Simulation summary

1. Sc2Ru4GaTl (P4/mmm, No. 123): r2SCAN ρ_calc 10.03 g/cm3, average distance from each atom to its closest neighbor 2.709 Å, a-axis lattice constant 4.483 Å, cell parameter along the c axis 6.332 Å, average distance from the Tl site to its 8 nearest neighbors 2.821 Å
2. AuBiOSe (P4/nmm, No. 129): HSE06 ρ_calc 11.03 g/cm3, average distance from each atom to its closest neighbor 2.569 Å, a-axis lattice constant 3.962 Å, cell parameter along the c axis 9.609 Å, average distance from the Au site to its 8 nearest neighbors 2.801 Å
3. RuPtCuAl6 (P4mm, No. 99): r2SCAN ρ_calc 5.723 g/cm3, average distance from each atom to its closest neighbor 2.527 Å, a-axis lattice constant 4.283 Å, cell parameter along the c axis 8.250 Å, average distance from the Ru site to its 10 nearest neighbors 2.577 Å
4. COTe (R3m, No. 160): HSE06+D3 ρ_calc 2.850 g/cm3, average distance from each atom to its closest neighbor 1.413 Å, a-axis lattice constant 7.056 Å, cell parameter along the c axis 6.309 Å, mean first-shell distance ⟨R⟩ for the Te site 1.926 Å
5. AuTaF6 (P4_2/mcm, No. 132): PBEsol ρ_calc 6.784 g/cm3, average distance from each atom to its closest neighbor 1.975 Å, a-axis lattice constant 5.041 Å, cell parameter along the c axis 9.478 Å, average distance from the Au site to its 4 nearest neighbors 2.431 Å
6. KBiHf2O6 (R3, No. 146): HSE06 ρ_calc 8.342 g/cm3, average distance from each atom to its closest neighbor 2.126 Å, a-axis lattice constant 5.780 Å, cell parameter along the c axis 14.47 Å, mean first-shell distance ⟨R⟩ for the Hf site 2.054 Å
7. rock-salt ZnS (Fm-3m, No. 225): r2SCAN ρ_calc 4.990 g/cm3, average distance from each atom to its closest neighbor 2.531 Å, a-axis lattice constant 5.062 Å, average distance from the Zn site to its 6 nearest neighbors 2.531 Å [measured: ZnS (phase not stated): density = 4 g/cm³ (powder, typical pigment grade)]
8. Hg2Mg5S7 (I-4m2, No. 119): PBEsol ρ_calc 3.798 g/cm3, average distance from each atom to its closest neighbor 2.468 Å, a-axis lattice constant 4.057 Å, cell parameter along the c axis 39.70 Å, average distance from the Mg site to its 4 nearest neighbors 2.452 Å